crystal	space group	method	remark	isotropic aggregate VP [km s⁻¹]	speed of sound (shear waves, polycrystal) [km s⁻¹]	Debye temperature (elastic) [K]
Al2LiTi3	Cmmm, #65	GGA-PBEsol	-	6.499	3.392	451.1
W4TaHfC4	P2/m, #10	GGA-PBEsol	-	5.837	3.184	462.7
MnPd2	C2/m	GGA-PBEsol	not the ground state	4.948	2.485	341.0
AuCuPd2V6	Amm2, #38	GGA-PBEsol	doubtful: it relaxed to a cell whose proportions differ from the given one's by over 8%	5.321	2.383	335.7
NiIrW6	Pm-3, #200	MACE-MPA-0 (machine-learned potential)	-	5.066	2.478	335.4
Sn2Rh	Fm-3m, #225	SevenNet-0 (machine-learned potential)	-	3.519	1.334	160.5
CaSrBa2	Cmmm, #65	GGA-PBEsol	-	2.533	1.483	131.7
HgAgCuI4	I-4, #82	GGA-PBEsol	-	2.087	1.126	115.8